Simulation summary

K8BaSe6 (space group I-42m) / r2SCAN+rVV10 / wavelength of the reflectance dip: 560 nm / reflectivity at the dip wavelength: 9 %
FeRh2Cu2 (space group R-3m, #166) / DFT (r2SCAN) / wavelength of the reflectance dip: 660 nm / reflectivity at the dip wavelength: 60 %
BaZn3 (space group P63/mmc, #194) / DFT (r2SCAN) / wavelength of the reflectance dip: 620 nm / reflectivity at the dip wavelength: 49 %
Y5PtSe4 (space group I4/mmm, #139) / DFT (r2SCAN) / wavelength of the reflectance dip: 460 nm / reflectivity at the dip wavelength: 18 %